We ran r²SCAN on Mn at the Ta position in tetragonal TaTiN₂ (space group I4₁/amd, no. 141) (ordered alloy) and found that its Bader charge on Mn is 1.27 e, its local magnetic moment on Mn is 3.87 μB, its defect relaxation volume is 0.4 Å3 and its closest Mn-N contact is 2.17 Å.
When Ti at the Hf position next to Al at the Zr position in ZrHfO₄ (space group Pc, no. 7) (polar orthorhombic phase, Hf and Zr in alternate (001) planes, charge 0, spin 1/2, about C1 symmetry, nucleus: Zr with 7 O at 2.03 to 2.30 Å, 3.69 Å from the atom with the most spin) is calculated with PBEsol on HSE06 geometries (remark: a lower, rearranged state exists; the sign means little, as η is near 1), the e²qQ/h (⁹¹Zr) is 19.7 MHz.
When SiCl4 adsorbed on Si-terminated tetragonal WSi2(112) precovered with 4.8 CH3 per nm² (1.24 nm² cell) is calculated with rev-vdW-DF2, the net Bader charge of the adsorbate is 0.00 e, the work-function difference between the surface with and without the adsorbate is -0.03 eV and the highest harmonic vibrational frequency of the adsorbate is 593 cm-1.
We ran PBEsol on r²SCAN geometries on vacancy-mediated Nb diffusion in orthorhombic MoN (space group Pnma, no. 62) (on the Mo site, paired with a V_Mo, axes b < c < a) (remark: not checked against measurements; the perfect host can distort, which makes this less sure; activation energies built on it missed their lab check) and found that its Em along [010] is 3.27 eV, its upper bound on the 3D migration barrier is 3.27 eV and its highest saddle-point energy for solute jumps, relative to the most stable solute–vacancy pair is 2.74 eV.
We ran r²SCAN on HSE06 geometries on As on Ga's site next to Te on As's site in zinc-blende GaAs (space group F-43m) (charge 0, spin 1/2, about C3v symmetry, nucleus: As with 4 Ga at 2.44 to 2.45 Å, 5.53 Å from the atom with the most spin, mean of 3 alike) and found that its eQV_zz/h at the ⁷⁵As nucleus is -13.0 MHz and its site spin magnetisation (Voronoi-cell integration) is 0.013 electrons.
When the reaction CH3CC* → CH2CC* + H* on Al/Ru-terminated RuAl(110) is calculated with rev-vdW-DF2 (remark: this method missed its lab check), the barrier height from the adsorbed reactant to the transition state is 0.76 eV.
When an ordered monolayer of the phosphonic acid C12H27O3P (R-PO(OH)2 → RPO3* + H2, R = dodecyl) on clean Rh(111) (3.22 × 10¹⁴ molecules/cm², 1 per cell) is calculated with rev-vdW-DF2 (remark: this kind of calculation missed its lab check; such tilts were far too large), the chain tilt angle from the surface normal is 57 deg.
When an ordered monolayer of the phosphonic acid C12H27O3P (R-PO(OH)2 → RPO3H* + ½ H2, R = dodecyl) on clean Pd(111) is calculated with optB88-vdW on rev-vdW-DF2 geometries (remark: this kind of calculation missed its lab check; r2SCAN+rVV10's magnetism here may be an artefact; at one density or more, without spin, though the layer may be magnetic), the optimal packing density among 3.81, 4.36 and 5.09 (lowest energy per molecule) is 3.81 molecules/nm².
When an In atom (with a share of the trapped electrons; neighbours O at 2.15, 2.16, 2.21, 2.21 and 2.32 Å; nearest metal In at 2.96 Å; 2.12 Å from the defect) at an O vacancy (charge 0; the missing O was bonded to 4 In; nearest metals In at 1.8 Å, In at 2.1 Å, In at 2.2 Å, In at 2.8 Å and In at 3.5 Å) in non-crystalline In–Ga–Zn oxide with [In]:[Ga]:[Zn] = 4:1:1 is calculated with HSE06 ΔSCF on r²SCAN geometries (remark: not checked against measurements; a learned potential made the glass; includes a lasting rearrangement of the glass), the In 3d XPS binding energy shift vs. the mean over In atoms in the defect-free film is -0.30 eV.
When magnesium diffusion along the Σ5 (210)[001] symmetric tilt grain boundary in fcc iridium is calculated with RPBE (remark: the same calculation in r2SCAN missed its lab check), the Q ∥ [001] (incl. any defect formation) is 2.81 eV, the Q ∥ [12̄0] (incl. any defect formation) is 3.07 eV, the activation energy difference relative to bulk diffusion, along the easiest direction is -1.16 eV and the Ea,gb(min) − Ea,bulk + ΔE_seg is -1.75 eV.
When a polar Pca2_1 Hf₀.₅Zr₀.₅O₂(001) slab between the (110) faces of two tungsten electrodes shorted together (8 cation planes thick, ordered alloy, bcc W strained to fit the film, single domain, polarization counted from cubic fluorite, with Ge in place of all the outermost cations at its top interface, polarized toward the top interface, at the interface that the polarization points away from) is calculated with r²SCAN+rVV10 (remark: not checked against measurements; an interface reacted), the 2D density of O(film)···W(electrode) close contacts is 18.9 per nm², the minimum O(film)–W(electrode) interatomic distance d_min is 2.07 Å, the average contact length d_avg from oxygen in the film to tungsten in the electrode is 2.18 Å, the 2D density of Zr(film)···W(electrode) close contacts is 13.9 per nm², the minimum Zr(film)–W(electrode) interatomic distance d_min is 2.93 Å and the average contact length d_avg from zirconium in the film to tungsten in the electrode is 3.40 Å.
We ran harmonic transition-state theory on rev-vdW-DF2 on the decomposition of HCl* to Cl* and H* on the (011) surface of PtSi indexed with b < a < c, Si-terminated and precovered with 7.6 Pt per nm² (surface cell area 1.58 nm²) (remark: this method missed its lab check on clean surfaces' barriers; an adsorbed state may be short-lived; the layer has a lower arrangement that the search missed; the saddle has no imaginary mode on a rigid slab) and found that its log10 of the rate constant of the forward reaction in s⁻¹ at 200 °C is 11.8, its log10 of the rate constant of the forward reaction in s⁻¹ at 300 °C is 11.9 and its log10 of the rate constant of the forward reaction in s⁻¹ at 400 °C is 11.9.
When N at the O position in cubic Y₂O₃ (charge +4, C1 symmetry, local vibrational mode: the 2nd highest of 3, an asymmetric O-N-O stretch) is calculated with HSE06 at r²SCAN's lattice (remark: its lab check passed, but had no case like this), the vibrational frequency in the harmonic approximation is 1009 cm-1.
When hexagonal TiB₂ (space group P6/mmm, no. 191) (AlB₂ structure, sheared on the (101̄0) plane in the [1̄21̄0] direction, all other stresses zero) is calculated with RPBE (remark: the same calculation in r2SCAN missed its lab check), the ideal shear strength (first maximum of the true stress) is 60.3 GPa.
We ran PBEsol at r²SCAN's lattice on a H interstitial next to an O vacancy in wurtzite BeO (space group P6₃mc, no. 186) (C1-symmetric defect with net charge -3) and found that its length of the shortest H–Be bond at the defect center in a supercell of 104 lattice sites with single-k-point sampling is 1.370 Å.
When an isolated slab with 6 metal-atom layers built from bulk ferroelectric Pca21 ZrO₂ in the (001) orientation (polar axis c, 1×2 cell, with 2 × (OH⁻ added on the positive face and H⁺ added on the negative face), doped with 1 N for O and 1 F for O per 53 Å² cell, dopants in the middle layers) is calculated with PBEsol on r²SCAN+rVV10 geometries (remark: not checked against measurements; sensitive to the arrangement of H; its sign can depend on which middle layer the dopants took), the E_vac offset change vs. undoped film (P+ face minus P− face) is -0.12 eV.